Compound	Case	Theory	Remark	log10(k/s⁻¹) from the adsorbed state at 250 °C
amorphous HfO2 with 6.7 OH per nm²	reaction O-H* + HfCp2Me2 → O-Hf(C5H5)2Me* + CH4 (HfCp2Me2 = bis(cyclopentadienyl)dimethylhafnium) at a full inhibitor layer of aniline (bound by aniline + OH* → C6H6N* + H2O; 4.2 per nm²), less one molecule per cell,, 1.19 nm² cell, gas at 10 Pa	transition-state theory on rev-vdW-DF2//r²SCAN+rVV10	not checked against measurements; one patch of a glass that a learned potential made; with estimated vibrations	-8.1
amorphous SiO₂ with 4.1 OH/nm²	reaction [C2H3O2]* + HfCl4 → Cl* + [C2H3O2]HfCl3 at a full inhibitor layer of acetic acid (bound by AcOH + OH* → C2H3O2* + H2O; 3.4 per nm²), 1.45 nm² cell, gas at 10 Pa	transition-state theory on optB88-vdW//r²SCAN+rVV10	not checked against measurements; an unconfirmed saddle; one patch of a glass that a learned potential made; the slab has a lower form; with estimated vibrations	0.5